First-principles data

| Compound | Symmetry | Theory | Calculated difference between the lowest direct and fundamental band gaps (E_dir − Eg) in DD-RSH-CAM [eV] |
|---|---|---|---|
| Cl2CsLi | P4/nmm, #129 | DD-RSH-CAM with spin-orbit coupling | 0.18 |
| GeK2S4Zn | I-4, #82 | DD-RSH-CAM with spin-orbit coupling | 0.00 |
| Br4In3Tl | Amm2, #38 | DD-RSH-CAM with spin-orbit coupling | 0.16 |
| HgAlS2 | P-1 | DD-RSH-CAM with spin-orbit coupling | 0.22 |
| RbSbSr | P4/nmm, #129 | DD-RSH-CAM with spin-orbit coupling | 0.00 |
| IOSc | C2/m, #12 | DD-RSH-CAM with spin-orbit coupling | 0.44 |
| NaAsSeS | Cc | DD-RSH-CAM with spin-orbit coupling | 0.00 |
| Hg2O2Sr | C2/m, #12 | DD-RSH-CAM with spin-orbit coupling | 0.36 |
| BiIS | Pmmn, #59 | DD-RSH-CAM with spin-orbit coupling | 0.07 |
| As2Ga2O7Rb2 | P-3m1, #164 | DD-RSH-CAM with spin-orbit coupling | 0.07 |
| Ga4P4S13Se3 | P1, #1 | DD-RSH-CAM with spin-orbit coupling | 0.18 |
| chalcopyrite P2SiZn | I-42d, #122 | DD-RSH-CAM with spin-orbit coupling | 0.00 |